{"compound": "surface reaction CH₃N(C)CH_ads → CH₃NC_ads + CH_ads over W(110)", "method": "harmonic transition-state theory on optB88-vdW//rev-vdW-DF2", "remark": "the same calculation in rev-vdW-DF2 missed its lab check on barriers", "log10(k1/s⁻¹), forward step, T = 200 °C": 8.6, "log10(k1/s⁻¹), forward step, T = 300 °C": 9.5, "log10(k1/s⁻¹), forward step, T = 400 °C": 10.1, "300 °C reverse rate constant per site at unit coverages, log10(k/s⁻¹)": -4.2}
{"compound": "densified amorphous SiO2", "system": "one NH3 molecule", "method": "rev-vdW-DF2 on r²SCAN+rVV10 geometries", "remark": "not checked against measurements; the glass is a bond-switching model; in some cells a lower path may be missing, or one of the path's saddles is unconfirmed, so the barrier may be too low", "energy barrier for permeation from the gas phase to the highest saddle point on the most favourable path through the glass, median across 5 simulation cells [eV]": 1.04, "median diffusion activation energy ED (5 cells, maximum along the most favourable pathway through the glass, measured from the most stable site) [eV]": 1.55}
{"compound": "amorphous InGaZnO4 of low density (4.75 g/cm³)", "system": "Ga atom (bonded to 4 O; 3.89 Å from the defect) at an O vacancy holding two H (charge +2; as one H on metal and a hydroxyl; the missing O was bonded to 2 In and 1 Ga; nearest metals Ga at 1.7 Å, In at 2.0 Å, In at 2.4 Å, Ga at 3.3 Å and Zn at 3.8 Å)", "method": "r²SCAN", "remark": "not checked against measurements; a learned potential made the glass; without the cell's charged background, about 0.2 eV higher per unit of positive charge; with the core hole its sign may differ", "ΔEB(Ga 1s, initial state) with respect to the pristine-film Ga average [eV]": 0.19, "Ga 1s BE shift (initial state only, same atom, defective minus pristine) [eV]": 0.15}
{"compound": "Al(CH₃)₃* → Al(CH₃)₂* + CH₃* on Al-terminated θ-CuAl₂(001) with 8.2 preadsorbed Cl atoms per nm²", "system": "supercell area of 1.46 nm²", "method": "harmonic transition-state theory on r²SCAN+rVV10//rev-vdW-DF2", "remark": "the same calculation in rev-vdW-DF2 missed its lab check on clean surfaces' barriers; the surface itself rearranges; the layer rearranges into a higher form than its reference, and a lower one may exist; may be too fast, as any rise to the separated fragments isn't counted", "log10(k1/s⁻¹), forward step, T = 200 °C": 5.2, "log10(k1/s⁻¹), forward step, T = 300 °C": 6.6, "log10(k1/s⁻¹), forward step, T = 400 °C": 7.7}